Calculated properties

DFT-PBE run on hexagonal ordered FeSe₀.₅Te₀.₅ in P6̄m2, (112̄0) facet, thickness t = 6.0 Å finished: mean distance to the nearest neighbour = 2.350 Å, distance between the film's outermost nuclei = 6.200 Å, shortest distance between two atoms = 2.219 Å
DFT-PBE run on rhombohedral CdSnP₂ in R3m, (112̄0) facet, thickness t = 6.3 Å finished: mean distance to the nearest neighbour = 2.503 Å, distance between the film's outermost nuclei = 4.891 Å, shortest distance between two atoms = 2.432 Å
PBE+D3(BJ) run on ZrSeTe in P3m1, sheet, 1 layer finished: mean distance to the nearest neighbour = 2.751 Å, height between the outermost atoms = 3.405 Å, lattice constant a = 3.820 Å
DFT-PBEsol run on tetragonal InGaTe₅ in I4̄, (100) facet, thickness t = 4.0 Å (remark: doubtful: the cell's symmetry or starting geometry may have kept it from a lower structure) finished: mean distance to the nearest neighbour = 2.706 Å, distance between the film's outermost nuclei = 2.725 Å, shortest distance between two atoms = 2.616 Å
DFT-PBEsol run on tetragonal NbP in I4₁md, (100) facet, thickness t = 10.0 Å finished: mean distance to the nearest neighbour = 2.463 Å, distance between the film's outermost nuclei = 8.406 Å, shortest distance between two atoms = 2.381 Å
DFT-PBEsol run on CoSi2, (110) film, about 9 Å thick, with V for the outermost Si finished: mean distance to the nearest neighbour = 2.292 Å, height between the outermost atoms = 7.773 Å, distance from a replaced site to the nearest atom of the rest of the film = 2.293 Å
DFT-PBEsol run on Pd4S in P-421c, (001) surface, 8.3 Å film finished: mean distance to the nearest neighbour = 2.282 Å, distance between the film's outermost nuclei = 7.026 Å, shortest distance between two atoms = 2.244 Å
DFT-PBE run on Fe, (111) film, about 8 Å thick, with Mn for the outermost Fe finished: mean distance to the nearest neighbour = 2.427 Å, height between the outermost atoms = 7.677 Å, distance from a replaced site to the nearest atom of the rest of the film = 2.559 Å